| Crystal | Space group | System | Functional | Remark | Result |
|---|---|---|---|---|---|
| the reaction Ni(tmeda)Cl2* → Ni(tmeda)Cl* + Cl* on Al/Ni-terminated NiAl(110) precovered with 3.0 CH3CH(CH2)CH3 per nm² | - | 1.64 nm² cell, tmeda: tetramethylethylenediamine | rev-vdW-DF2 | the barrier may be far too high, as the path may not begin at the reactant's lowest pose | length of the breaking Ni-Cl bond in the transition state 2.64 Å; magnitude of the imaginary frequency at the transition state in the rigid-slab approximation 29 cm⁻¹; net atomic Bader charges summed over the adsorbate in the transition state -0.78 e; ZPE(TS) − ZPE(reactant state) -0.01 eV |
| gaseous Dy(C10H10F7O2)3(bipy) (C10H10F7O2 has SMILES CC(C)(C)C(=O)C=C([O-])C(F)(F)C(F)(F)C(F)(F)F) | - | from the crystal with space group P21/c, 4 formula units per primitive cell | rev-vdW-DF2 | - | electric dipole moment 9.08 D; mean distance between bonded dysprosium and oxygen atoms 2.314 Å; mean distance between bonded dysprosium and nitrogen atoms 2.537 Å |
| gaseous AlMe3(PMe3) | - | name: trimethyl(trimethylphosphine)aluminium | G0W0@ωB97X-D3(BJ)//ωB97X-D3(BJ) | - | vertical ionization energy from occupied level 1 (counted from the HOMO, degenerate levels as one) 9.1 eV |
| ZrO₂ in the tetragonal P42/nmc structure with Sc replacing 12.5% of the cations, charge-balanced by vacancies on 3.12% of the O sites | - | clamped to the polar phase's (111) plane at -2% biaxial strain, in its own lowest orientation, one quasi-random Zr28Sc4O62 cell | r²SCAN+rVV10 | not checked against measurements | shortest axis of the pseudocubic unit cell 5.068 Å; intermediate pseudocubic lattice parameter 5.083 Å; longest pseudocubic lattice constant 5.144 Å |
| GeO₂-on-germanium system with (001) substrate orientation | - | O vacancy (charge 0; 0.1 Å into the amorphous GeO2 from the interface; nearest its centre are Ge at 1.4 Å, Ge at 1.5 Å and O at 2.2 Å) in a stack | PBEsol on HSE06 geometries | atoms' shifts narrowly missed their lab check; one small model of the interface | defect-induced Ge 2p BE shift in the initial-state approximation (one atom, 3.3 Å from the defect center) 0.09 eV; defect-induced O 1s BE shift in the initial-state approximation (one atom, 3.4 Å from the defect center) -0.02 eV; defect-induced Ge 2p BE shift without final-state effects (mean of 2 atoms 3.4 Å from the defect center) -0.04 eV; defect-induced Ge 2p BE shift in the initial-state approximation (one atom, 3.9 Å from the defect center) -0.05 eV; defect-induced O 1s BE shift in the initial-state approximation (one atom, 4.1 Å from the defect center) -0.02 eV; defect-induced O 1s BE shift in the initial-state approximation (one atom, 4.3 Å from the defect center) 0.14 eV |
| Ga₂O₃ (amorphous) | - | O atom (bonded to 3 Ga; 2.61 Å from the defect) at an O vacancy (charge 0; the missing O was bonded to 3 Ga; nearest metals Ga at 1.4 Å, Ga at 1.5 Å, Ga at 2.8 Å, Ga at 3.2 Å and Ga at 3.3 Å) | LAK on r²SCAN geometries | such values missed their lab check; a learned potential made the glass | ¹⁷O quadrupolar coupling constant C_Q 5.66 MHz |
| clean Rh(111) | - | band of the antisymmetric C-H stretch of CH3 bonded to C (one mode per cell) at the reacting site before the step Et* + H* → C2H6 (earlier: C2H6 dissociates at a bond to H), 1.0 nm² cell | r²SCAN+rVV10 | such values missed their lab check in r2SCAN+rVV10 | harmonic frequency 3096 cm⁻¹; anharmonic wavenumber estimated from a Morse potential 2966 cm⁻¹; ω_harm (D in place of H) 2290 cm⁻¹ |
| diamond cubic Si | Fd-3m | interstitial N next to interstitial O, net spin 0 μB at charge +1 and 1 μB at charge 0 | HISS | one charge is never the lowest (negative U); one vibration describes it poorly; such values missed their lab check | Huang–Rhys factor in charge state +1, starting from the geometry of charge state 0 17; effective vibrational quantum ħΩ at charge +1 along the generalized coordinate Q between charge states +1 and 0 51 meV; effective vibrational quantum ħΩ at charge 0 along the generalized coordinate Q between charge states +1 and 0 25 meV; PL FWHM (0 K, hole capture, initial charge 0) 0.16 eV |